DFT results

formula & space group & method & result \\
\hline
Ba2NiCuAs2 & P-6m2 & r2SCAN meta-GGA & As 4s electron count per atom (filled states) 1.7; centre of gravity of the occupied As 4s states with respect to the Fermi energy -10.42 eV; As 4p electron count per atom (filled states) 4.5; centre of gravity of the occupied As 4p states with respect to the Fermi energy -2.50 eV \\
magnesium nickel phosphide (MgNiP) & Pnma, #62 & r2SCAN meta-GGA & Ni 3d electron count per atom (filled states) 9.0; centre of gravity of the occupied Ni 3d states with respect to the Fermi energy -2.39 eV; P 3p electron count per atom (filled states) 4.4; centre of gravity of the occupied P 3p states with respect to the Fermi energy -4.69 eV \\
yttrium manganese gallium sulfide (Y3MnGaS7) & P6_3, #173 & r2SCAN meta-GGA & S 3p electron count per atom (filled states) 4.8; occupied S 3p band centre relative to the VBM -2.85 eV \\
potassium rhenium iodide (K2ReI6) & P2_1/c, #14 & r2SCAN+rVV10 & K 3p electron count per atom (filled states) 6.0; occupied K 3p band centre relative to the VBM -13.03 eV; Re 5d electron count per atom (filled states) 5.6; occupied Re 5d band centre relative to the VBM -2.57 eV; I 5p electron count per atom (filled states) 5.4; occupied I 5p band centre relative to the VBM -1.65 eV \\